When the reaction Si-N + H2O → Si-OH + H-N of one molecule with one Si-N bond in a-SiCN:H with 21 at.% H (modeled as Si₄₆N₃₂C₂₆H₂₈) (for one representative 1.79 Å Si–N bond, attacked Si coordinated by 4 N, leaving N by 3 Si, at 115° and 124° to the breaking bond) is calculated with transition-state theory on r2SCAN+rVV10 (remark: not checked against measurements; the glass is a bond-switching model; other bonds change too; this glass's gap and easiest reactions may be those of defects; no tunnelling or back reaction), the log10 of the rate per bond in s⁻¹ (in equilibrium with the gas at 1 bar, 400 °C) is -9.0 and the log10 of the rate per bond in s⁻¹ (in equilibrium with the gas at 1 bar, 900 °C) is -3.1.
We ran transition-state theory on r2SCAN+rVV10 on the reaction Si-OH + H2O → Si-OH + H2O of one molecule with one Si-OH bond in amorphous SiO₂ containing one OH for every six silicon atoms (simulated as Si₃₆O₇₅H₆) (at a representative 1.6 Å Si–O bond, with the attacked Si coordinated by 4 O, and the leaving O by 1 H and 1 Si at 126° to that bond) (remark: not checked against measurements; the glass is a bond-switching model; other bonds change too; may be several orders of magnitude too high; no tunnelling or back reaction) and found that its log10 of the rate per bond in s⁻¹ (in equilibrium with the gas at 1 bar, 25 °C) is -9.0.
When the reaction Si-H + H2 → Si-H + H2 of one molecule with one Si-H bond in hydrogenated amorphous silicon, with 10% H (modelled as H12Si108) (at one 1.5 Å bond picked as typical, with the attacked Si bonded to H at 1.50, Si at 2.38, Si at 2.39 and Si at 2.41 Å, and the leaving H to 1 Si) is calculated with transition-state theory on r2SCAN+rVV10 (remark: not checked against measurements; a learned potential made the glass; other bonds change too; some cells of the glass have a lower form; no tunnelling or back reaction), the log10 of the rate per bond in s⁻¹ (in equilibrium with the gas at 1 bar, 400 °C) is -11.6 and the log10 of the rate per bond in s⁻¹ (in equilibrium with the gas at 1 bar, 900 °C) is -3.7.
We ran transition-state theory on r2SCAN+rVV10 on the reaction Hf-N + NH3 → Hf-NH2 + H-N of one molecule with one Hf-N bond in amorphous Hf2Si2O5N2 (at one 2.33 Å bond picked as typical, with the attacked Hf bonded to 6 O and 1 N, and the leaving N to 1 Si and 3 Hf at angles of 90°, 101° and 114° to the bond) (remark: not checked against measurements; a learned potential made the glass; other bonds change too; may be several orders of magnitude too high; the search is unsure in glasses with a metal; includes a lasting rearrangement of the glass; no tunnelling or back reaction) and found that its log10 of the rate per bond in s⁻¹ (in equilibrium with the gas at 1 bar, 25 °C) is -26.8.
When the reaction Si-C + H2 → Si-H + H-C of one molecule with one Si-C bond in amorphous SiBCN with 8% H (modelled as Si28B24N54C8H10) (at one 1.82 Å bond picked for a low transition state, with the attacked Si bonded to 3 N and 1 C, and the leaving C to 1 B and 2 Si at angles of 106° and 133° to the bond) is calculated with transition-state theory on r2SCAN+rVV10 (remark: not checked against measurements; the glass is a bond-switching model; other bonds change too; this glass's gap and easiest reactions may be those of defects; may be several orders of magnitude too high; the attacked bond doesn't fully break; counted from a lower form of the glass; no tunnelling or back reaction), the log10 of the rate per bond in s⁻¹ (in equilibrium with the gas at 1 bar, 25 °C) is -16.2.
We ran transition-state theory on r2SCAN+rVV10 on the reaction Si-N + H2O → Si-OH + H-N of one molecule with one Si-N bond in Si₄O₅N₂ (amorphous) (one representative scissile bond of 1.73 Å making angles of 107° and 129° at N, first shells: 2 O and 2 N around the attacked Si, 3 Si around the leaving N) (remark: not checked against measurements; a learned potential made the glass; other bonds change too; may be several orders of magnitude too high; the attacked bond doesn't fully break; no tunnelling or back reaction) and found that its log10 of the rate per bond in s⁻¹ (in equilibrium with the gas at 1 bar, 25 °C) is -17.0.
We ran transition-state theory on r2SCAN+rVV10 on the reaction P=O + NH3 → P(NH2)-OH of one molecule with one P=O bond in Si₂₈B₆P₄O₇₅ glass (a borophosphosilicate with Si, B and P in the atomic proportions 14:3:2) (at one typical double bond, 1.45 Å long, between O bonded to 1 P in all and the attacked P, whose O ligands lie at 1.45, 1.56, 1.56 and 1.58 Å) (remark: not checked against measurements; the glass is a bond-switching model; other bonds change too; may be several orders of magnitude too high; no tunnelling or back reaction) and found that its log10 of the rate per bond in s⁻¹ (in equilibrium with the gas at 1 bar, 25 °C) is -19.5.
When the reaction Mg-O + H2O → Mg-OH + H-O of one molecule with one Mg-O bond in CaMgSi₂O₆ (amorphous) (at one 2.01 Å bond picked as typical, with the attacked Mg bonded to 6 O, and the leaving O to 1 Si, 2 Mg and 1 Ca at angles of 100°, 110° and 126° to the bond) is calculated with transition-state theory on r2SCAN+rVV10 (remark: not checked against measurements; a learned potential made the glass; other bonds change too; may be several orders of magnitude too high; the search is unsure in glasses with a metal; the attacked bond doesn't fully break; no tunnelling or back reaction), the log10 of the rate per bond in s⁻¹ (in equilibrium with the gas at 1 bar, 25 °C) is -13.8.
When the reaction Al-O + NH3 → Al-NH2 + H-O of one molecule with one Al-O bond in amorphous HfAl2O5 (at one 1.85 Å bond picked as typical, with the attacked Al bonded to 5 O, and the leaving O to 3 Al at angles of 100° and 131° to the bond) is calculated with transition-state theory on r2SCAN+rVV10 (remark: not checked against measurements; a learned potential made the glass; other bonds change too; the search is unsure in glasses with a metal; rough, as the saddle's unstable mode wasn't resolved; no tunnelling or back reaction), the log10 of the rate per bond in s⁻¹ (in equilibrium with the gas at 1 bar, 400 °C) is -15.7 and the log10 of the rate per bond in s⁻¹ (in equilibrium with the gas at 1 bar, 900 °C) is -7.0.
We ran transition-state theory on r2SCAN+rVV10 on the reaction Al-O + H2 → Al-H + H-O of one molecule with one Al-O bond in Al₂O₃ (amorphous) (for one representative 1.83 Å Al–O bond, attacked Al coordinated by 5 O, leaving O by 3 Al, at 98° and 107° to the breaking bond) (remark: not checked against measurements; a learned potential made the glass; the search is unsure in glasses with a metal; no tunnelling or back reaction) and found that its log10 of the rate per bond in s⁻¹ (in equilibrium with the gas at 1 bar, 400 °C) is -14.0 and its log10 of the rate per bond in s⁻¹ (in equilibrium with the gas at 1 bar, 900 °C) is -5.3.
We ran transition-state theory on r2SCAN+rVV10 on the reaction Si-N + NH3 → Si-NH2 + H-N of one molecule with one Si-N bond in amorphous SiOCN (hydrogen content 11 at.%, cell composition Si₄₀O₄₀N₁₈C₁₀H₁₄) (for cleavage of one 1.8 Å bond selected for low transition-state energy, the Si under attack bound to 1 O, 2 N and 1 C, the leaving N to 3 Si at 111° and 131° from the bond) (remark: not checked against measurements; the glass is a bond-switching model; other bonds change too; rough, as the saddle's unstable mode wasn't resolved; no tunnelling or back reaction) and found that its log10 of the rate per bond in s⁻¹ (in equilibrium with the gas at 1 bar, 400 °C) is 1.0 and its log10 of the rate per bond in s⁻¹ (in equilibrium with the gas at 1 bar, 900 °C) is 2.6.
We ran transition-state theory on r2SCAN+rVV10 on the reaction Si-O + H2O → Si-OH + H-O of one molecule with one Si-O bond in MgSiO₃ (amorphous) (one representative 1.61 Å bond forming angles of 82°, 99° and 113° at O, with 4 O ligands on the attacked Si and 1 Si and 3 Mg on the leaving O) (remark: not checked against measurements; a learned potential made the glass; other bonds change too; may be several orders of magnitude too high; the search is unsure in glasses with a metal; the attacked bond doesn't fully break; no tunnelling or back reaction) and found that its log10 of the rate per bond in s⁻¹ (in equilibrium with the gas at 1 bar, 25 °C) is -19.5.
When the reaction Ti-O + H2O → Ti-OH + H-O of one molecule with one Ti-O bond in TiSi₂O₆ (amorphous) (at a representative 1.8 Å Ti–O bond, with the attacked Ti coordinated by 5 O, and the leaving O by 1 Si and 1 Ti at 123° to that bond) is calculated with transition-state theory on r2SCAN+rVV10 (remark: not checked against measurements; a learned potential made the glass; other bonds change too; may be several orders of magnitude too high; the search is unsure in glasses with a metal; rough, as the saddle's unstable mode wasn't resolved; the attacked bond doesn't fully break; a higher saddle may lie on the way; no tunnelling or back reaction), the log10 of the rate per bond in s⁻¹ (in equilibrium with the gas at 1 bar, 25 °C) is -5.8.
When the reaction Si-O + H2O → Si-OH + H-O of one molecule with one Si-O bond in amorphous Na2Si2O5 (at one 1.67 Å bond picked for a low product, with the attacked Si bonded to 4 O, and the leaving O to 2 Si and 1 Na at angles of 92° and 150° to the bond) is calculated with transition-state theory on r2SCAN+rVV10 (remark: not checked against measurements; a learned potential made the glass; other bonds change too; may be several orders of magnitude too high; the search is unsure in glasses with a metal; rough, as the saddle's unstable mode wasn't resolved; no tunnelling or back reaction), the log10 of the rate per bond in s⁻¹ (in equilibrium with the gas at 1 bar, 25 °C) is -6.1.
We ran transition-state theory on r2SCAN+rVV10 on the reaction Si-O + H2O → Si-OH + H-O of one molecule with one Si-O bond in amorphous SiOC (9 at.% C, no H, modeled as Si₄₂C₁₀O₆₄) (local geometry of one site selected for a low transition state: Si–O 1.67 Å, Si–O–Si 133°, 4 O nearest neighbours at the attacked Si, 2 Si at the leaving O) (remark: not checked against measurements; the glass is a bond-switching model; other bonds change too; no tunnelling or back reaction) and found that its log10 of the rate per bond in s⁻¹ (in equilibrium with the gas at 1 bar, 400 °C) is 6.1 and its log10 of the rate per bond in s⁻¹ (in equilibrium with the gas at 1 bar, 900 °C) is 5.7.
When the reaction Si-O + H2O → Si-OH + H-O of one molecule with one Si-O bond in Y₂Si₂O₇ (amorphous) (attack on the Si of one SiO4 unit, at a 1.7 Å bond selected for a low-lying product, leaving O shared by 2 Si and 1 Y at 128° and 139° to that bond) is calculated with transition-state theory on r2SCAN+rVV10 (remark: not checked against measurements; a learned potential made the glass; other bonds change too; the search is unsure in glasses with a metal; the highest of 3 saddles; the H passes by way of another atom; rough, as the saddle's unstable mode wasn't resolved; no tunnelling or back reaction), the log10 of the rate per bond in s⁻¹ (in equilibrium with the gas at 1 bar, 400 °C) is -5.3 and the log10 of the rate per bond in s⁻¹ (in equilibrium with the gas at 1 bar, 900 °C) is -1.3.
We ran transition-state theory on r2SCAN+rVV10 on the reaction Al-O + H2O → Al-OH + H-O of one molecule with one Al-O bond in Zr₂Al₂O₇ (amorphous) (one typical bond, r(Al–O) = 1.81 Å, CN(attacked Al) = 5 O, CN(leaving O) = 1 Al + 2 Zr, θ at O = 112°, 133° relative to the bond) (remark: not checked against measurements; a learned potential made the glass; other bonds change too; the search is unsure in glasses with a metal; rough, as the saddle's unstable mode wasn't resolved; the attacked bond doesn't fully break; a higher saddle may lie on the way; no tunnelling or back reaction) and found that its log10 of the rate per bond in s⁻¹ (in equilibrium with the gas at 1 bar, 400 °C) is -4.2 and its log10 of the rate per bond in s⁻¹ (in equilibrium with the gas at 1 bar, 900 °C) is -0.5.